DFT results

* Fe2PtGa (space group P4/mmm): r2SCAN worst-axis resistivity scaling figure of merit ρ_0 × λ 14.7 ×10⁻¹⁶ Ω m², transport spin polarization P_t 22 %
* Mg2Ag3Ga2 (space group C2/m): r2SCAN worst-axis resistivity scaling figure of merit ρ_0 × λ 28.3 ×10⁻¹⁶ Ω m²
* La3Ni2Al2 (space group Pbcm): r2SCAN worst-axis resistivity scaling figure of merit ρ_0 × λ 36.5 ×10⁻¹⁶ Ω m²
* NdZn2 (space group Imma): r2SCAN worst-axis resistivity scaling figure of merit ρ_0 × λ 15.3 ×10⁻¹⁶ Ω m²
* FeCoAs4 (space group P2/m): r2SCAN worst-axis resistivity scaling figure of merit ρ_0 × λ 189 ×10⁻¹⁶ Ω m², transport spin polarization P_t 11 %
* HoHg3 (space group P6_3/mmc): r2SCAN worst-axis resistivity scaling figure of merit ρ_0 × λ 14.9 ×10⁻¹⁶ Ω m²
* CaMgGa3 (space group I-4m2): r2SCAN worst-axis resistivity scaling figure of merit ρ_0 × λ 33.1 ×10⁻¹⁶ Ω m²
* Sc4NiZn3 (space group P4/mmm): r2SCAN worst-axis resistivity scaling figure of merit ρ_0 × λ 13.0 ×10⁻¹⁶ Ω m²